{"compound": "wurtzite gallium(III) nitride", "space_group": "P6_3mc, #186", "system": "complex of a silicon-for-gallium substitution and a missing nitrogen atom, net spin 0 μB at charge +2 and 1 μB at charge +1", "method": "DD-r2SCAN", "remark": "the pair isn't bound at some charges", "(+2/+1) level relative to the valence band maximum [eV]": 2.48, "(+2/+1) level's depth below the conduction band minimum [eV]": 1.21}
{"compound": "gas-phase dissociative ionization e⁻ + GeHEt3 → GeEt3 + H⁺ + 2 e⁻", "method": "ωB97M-V//ωB97X-D3(BJ)", "remark": "not checked against measurements", "thermochemical threshold E_th(0 K) [eV]": 17.06}
{"compound": "orthorhombic ZrAu3", "space_group": "Pmmn, #59", "system": "with the a axis shorter than b", "method": "PBEsol", "remark": "not checked against measurements", "λ_ep": 0.398, "λ_tr (∥ a)": 0.395, "b-axis transport EPC constant": 0.441, "c-axis transport electron–phonon coupling constant": 0.446, "Allen-Dynes logarithmic average phonon frequency [meV]": 9.93}
{"compound": "gas-phase dissociative electron attachment e⁻ + (COF)2 → FCO⁻ (much stretched) + FCO", "system": "parent molecule: oxalyl fluoride", "method": "CCSD(T)//ωB97X-D3(BJ)", "remark": "not checked against measurements", "thermochemical threshold E_th(0 K) [eV]": 1.27}
{"compound": "amorphous 1:2:1 indium-gallium-zinc oxide", "system": "O atom (neighbours Ga at 1.93 Å (which has 4 O), Ga at 2.09 Å (6 O), In at 2.14 Å (6 O), In at 2.33 Å (6 O)), defect-free, quenched sample 3, 1 eV broadening, energy scale calibrated to ZnO's measured peak", "method": "LAK with a full core hole on r2SCAN geometries", "remark": "not checked against measurements; a learned potential made the glass", "oxygen K-edge photoabsorption cross section at peak 1 of 2 [Mb]": 1.16, "O K-edge absorption cross section at the 2nd of 2 peaks [Mb]": 0.88}
{"compound": "bare Mo(110) slab", "system": "reaction MoO2Cl2 → MoO2Cl* + Cl* at a full inhibitor layer of butanal (bound by butanal → C4H7O* + ½ H2; 5.9 per nm²), less one molecule per cell,, 1.54 nm² cell", "method": "rev-vdW-DF2//r2SCAN+rVV10", "remark": "not checked against measurements", "energy of the adsorbed products relative to the separated reactants [eV]": -0.91}
{"compound": "gas-phase dissociative electron attachment e⁻ + SnF4(NCMe) → SnF3(NCMe) + F⁻", "system": "NCMe: acetonitrile", "method": "B2GP-PLYP-D3(BJ)//ωB97X-D3(BJ)", "remark": "not checked against measurements", "thermochemical threshold E_th(0 K) [eV]": 1.41}
{"compound": "monoclinic (P21/c) Hf0.5Zr0.5O2 with C on 12.5% of the cation sites", "system": "stress-free, one quasi-random Hf14Zr14C4O64 cell", "method": "HSE06 on r2SCAN+rVV10 geometries", "remark": "not checked against measurements", "calculated bandgap energy (counting any defect levels) [eV]": 4.26}
{"compound": "amorphous InGaZnO4 with no adsorbates or capping groups", "system": "etch step *ZnBr + HBr(g) → *ZnBr-Br + H (on 1 O) (HBr splitting its H-Br bond; once the site has reacted with 1 HBr), at a site with one Zn that starts bonded to O at 1.95, O at 2.03, O at 2.04 and Br at 2.41 Å, 1.16 nm² cell", "method": "r2SCAN+rVV10", "remark": "not checked against measurements; a barrierless path may exist; one patch of a glass that a learned potential made", "reaction barrier measured from the adsorbed initial state [eV]": 0.04, "E(TS) − E(separated reactants) [eV]": -0.30, "reverse activation energy [eV]": 0.60, "E_a,overall (largest value of later-state energy minus earlier-state energy) [eV]": 0.04}
{"compound": "self-standing TiO2(100) film of 6 cationic layers derived from the bulk brookite structure", "system": "indexed on a 9.2 × 5.4 × 5.1 Å cell, with 3 HF taken up on each face per 28 Å² cell", "method": "one-shot HSE06 on r2SCAN+rVV10 orbitals and geometries", "remark": "not checked against measurements; some molecules are loosely bound and turn easily; sensitive to the arrangement of H; the k-mesh can miss a band edge", "average ionization potential of the two surfaces [eV]": 8.77}
{"compound": "clean α-Al2O3(0001) slab", "system": "surface Al atom (bonded to 3 O, and to N of the adsorbate; 0.3 Å above the adsorbate-free surface's top heavy atom) beside intact adsorbed aniline, coverage 0.73 per nm²", "method": "r2SCAN ΔSCF on r2SCAN+rVV10 geometries", "remark": "its calibration, in a metal, may not carry over", "Al 2p3/2 BE (vs. E_vac of the adsorbate-free surface, one-point calibration to experiment) [eV]": 78.43}
{"compound": "amorphous HfO2 (6.7 F nm⁻²)", "system": "ligand transfer F* + TiCl4 → Cl* + TiFCl3, which hands Cl to a top Hf atom (originally bonded to 5 F and 1 O), 1.19 nm² cell", "method": "transition-state theory on r2SCAN+rVV10", "remark": "this method missed its lab check on barriers; a higher saddle may lie on the way; a lower path may exist; much of the barrier may be the way back from a partly reacted state; one patch of a glass that a learned potential made; the barrier may be largely the molecule's release from another site; the products lie above the transition state; the surface is metastable, as it has a lower form", "log10 of the rate of passing over the activation barrier in s⁻¹ per available site, gas reactant at 1 Torr, 250 °C": 4.1, "log10 of the rate of passing over the activation barrier in s⁻¹ per available site, gas reactant at 1 Torr, 350 °C": 3.7}